Within rev-vdW-DF2, an ordered monolayer of the phosphonic acid C18H39O3P (R-PO(OH)2 → RPO3* + H2, R = octadecyl) on Ni(111) (clean surface) (grafting density 3.85 molecules/nm², 1 per simulation cell) (remark: not checked against measurements; uncertain by about 0.2 μB) is found to have an adsorption-induced change in the spin magnetic moment of the ferromagnetic slab of 0.6 μB per molecule.